Computed values

| Formula | Symmetry | Case | Method | avg. 1NN radial relaxation around the defect (+ outward, − inward) [Å] | Maximum displacement of a host atom from its unrelaxed position [Å] |
|---|---|---|---|---|---|
| Ge3Si2C | P3m1 | neutral Si-on-C antisite defect (Si(C)), 24 atoms/cell | r2SCAN | 0.261 | 0.284 |
| Ti4NbReIr2 | R-3m | neutral Ti vacancy (V(Ti)) (14-fold site), 32 atoms/cell | LDA | -0.181 | 2.539 |
| Mg2Sn3O8 | P6_3mc | neutral Mg vacancy (V(Mg)) (4-fold site), 26 atoms/cell | r2SCAN | 0.181 | 0.210 |
| TaWSe4 | P-3m1 | neutral Ta vacancy (V(Ta)), 36 atoms/cell | r2SCAN+D3(BJ) | -0.046 | 0.054 |
| CuInSSe | Pmm2 | neutral Se vacancy (V(Se)), 32 atoms/cell | PBEsol | 0.025 | 0.532 |
| In6Se5S | P1 | neutral In vacancy (V(In)) (site 2 of 6), 36 atoms/cell | r2SCAN+D3(BJ) | -0.755 | 1.369 |
| VMoN2 | P63/mmc | neutral V-on-Mo antisite, 32-atom cell | PBE | -0.033 | 0.035 |
| In2Ga2SSe3 | P3m1 | neutral In vacancy (site 2 of 2), 32-atom cell | PBE+D3(BJ) | -0.803 | 1.322 |
| Co9S8 | I4/mmm | neutral Co-on-S antisite (4-fold site), 34-atom cell | PBE | 0.091 | 0.091 |
| Ga3AlO6 | Cm | neutral O vacancy (site 1 of 6), 30-atom cell | PBEsol | -0.119 | 0.251 |
| Sn2GeSi | P3m1 | neutral Si-on-Ge antisite defect (Si(Ge)), 36 atoms/cell | PBE | -0.063 | 0.068 |
| Sn2GeSiO8 | C2/m | neutral Si-on-Sn antisite, 36-atom cell | r2SCAN | -0.192 | 0.225 |
| Cr2O3 | R-3c | neutral Cr vacancy, 40-atom cell | PBEsol | 0.099 | 0.129 |
| Sr2PbO4 | Pbam | neutral Sr vacancy (V(Sr)), 28 atoms/cell | PBEsol | 0.189 | 0.343 |
| NbSiC2 | R3m | neutral Si-on-C antisite (next to 3 Nb and 1 Si), 28-atom cell | r2SCAN | 0.330 | 0.714 |
| RuRhAgAl | F-43m | neutral Ru vacancy (V(Ru)), 32 atoms/cell | r2SCAN | -0.105 | 0.265 |